Calculated properties

SiBr$_{4}$ on a clean germanium (100) surface, p(2×2) reconstruction with asymmetric (buckled) dimers (coverage 0.78 per nm², reacted: split into SiBr3 (on Ge) and Br (on Ge), 1 Br-Si bond opened) was studied in HSE06-D3//r²SCAN+rVV10 (remark: the same calculation in r2SCAN+rVV10 missed its lab check; other products may be lower), where its reactive adsorption energy from the gas (negative if exothermic) equals -2.52 eV.

Within PBE0-D3(BJ)/SMD//B3LYP-D4, the conversion of [Al(OH)$_{3}$(NH$_{2}$)]⁻ and H$_{2}$O to [Al(OH)$_{4}$]⁻ and NH$_{3}$ in water (in pure water, 1 M undissociated molecules, continuum solvation only) (remark: checked against only a few measurements) is found to have a Δ$_{r}$G(25 °C) of -73.1 kJ/mol.

Within DFT (r2SCAN), the N$_{\mathrm{i}}$ defect in monoclinic zirconia (net charge -1, at the O lattice position having 3 Zr atoms 2.05 to 2.16 Å away) is found to have a QTAIM charge of a single O atom 2.8 Å away from the defect centre of -1.36 e, a QTAIM charge of a single O atom 2.9 Å away from the defect centre of -1.36 e, a QTAIM charge of a single O atom 3.1 Å away from the defect centre of -1.30 e, a QTAIM charge of a single Zr atom 3.1 Å away from the defect centre of 2.66 e, a QTAIM charge of a single O atom 3.2 Å away from the defect centre of -1.30 e and a QTAIM charge of a single O atom 3.3 Å away from the defect centre of -1.36 e.

Within r²SCAN+rVV10 on rescaled rev-vdW-DF2 geometries, Ta in place of one Al atom in the top plane of the Al-terminated RuAl(100) surface (remark: the same calculation in rev-vdW-DF2 missed its lab check on pure metals) is found to have a Ta_Al defect formation energy with chemical potentials from solid Ta and solid Al of 1.05 eV and a ΔE$_{seg}$ (this site minus the equivalent site at 5.8 Å depth) of 1.62 eV.

one Bi atom on free-standing monolayer 1H-TaS2 with O in place of one S of the upper face was studied in r²SCAN+rVV10 on rev-vdW-DF2 geometries (remark: not checked against measurements; noisy, as this method makes the sheet falsely magnetic), where its penetration barrier from above, relative to the landing site equals 5.22 eV and its E$_{a}$ for penetration of the sheet from below, from the landing site equals 5.26 eV.

Within DFT (r2SCAN), the Zr$_{\mathrm{Sn}}$ defect in rutile tin dioxide [P4$_{2}$/mnm] is found to have a Bader charge of the Zr atom in charge state 0 of 2.74 e.

A metal with a share of the trapped electrons at interstitial H (charge -1; with two electrons trapped on metals) in amorphous InGaZnO4 of low density (5.53 g/cm³) was studied in LAK ΔSCF on r²SCAN geometries (remark: not checked against measurements; a learned potential made the glass; some sites may ionize in a larger cell; most sites include a lasting rearrangement of the glass; most sites are probably less stable than at charge +1), where its 1σ spread of the Ga 2p core-level binding-energy shift over 7 sites where that atom is Ga equals 0.40 eV.

an O vacancy with added H near the interface of amorphous HfO2 on amorphous InGaZn4O7 (1.0 Å into the amorphous HfO2 from interface 1) was studied in DFT (r2SCAN) (remark: one site in one model; the passivant doesn't stay bonded at the defect; its depth differs with its charge; this method missed its lab check), where its O-H bond length, charge state +3 equals 0.986 Å, its O-H stretch harmonic vibrational frequency in the +3 charge state equals 3308 cm⁻¹, its O-H stretching-mode wavenumber including anharmonicity, charge state +3 equals 3011 cm⁻¹, its harmonic O-D stretch wavenumber at charge state +3 equals 2408 cm⁻¹ and its anharmonic O-deuterium stretching vibrational frequency in the +3 charge state equals 2252 cm⁻¹.